{"formula": "Ba3BiAs", "sg": "P21/c", "xc": "r2SCAN+rVV10", "effective mass mn* for electrons 12° away from [101] [m0]": 0.23, "effective mass mn* for electrons 10° away from [10−1] [m0]": 0.25, "effective electron mass in the b direction [m0]": 0.38}
{"formula": "Sr4AsSe2I", "sg": "P2/m", "xc": "r2SCAN+rVV10", "effective electron mass in the b direction [m0]": 0.28, "effective mass of electrons in the [101] direction [m0]": 0.30, "effective mass of electrons in the [10−1] direction [m0]": 1.7}